Simulation summary

Compound & Symmetry & Method & Result \\
\hline
C$_{17}$H$_{11}$N$_{3}$O$_{3}$ & P2$_{1}$ & r2SCAN+rVV10 & m$_{h}$* (16° from c) 16 m_0; m$_{h}$ at 16° to the (100) plane normal 31 m_0 \\
BaPd$_{2}$Sn$_{2}$ & P2$_{1}$/m & r2SCAN & imaginary part of the interband dielectric function at 0.5 eV 55; imaginary part of the interband dielectric function at 0.75 eV 48; imaginary part of the interband dielectric function at 1 eV 36; imaginary part of the interband dielectric function at 1.25 eV 31; imaginary part of the interband dielectric function at 1.5 eV 22; imaginary part of the interband dielectric function at 2 eV 11 \\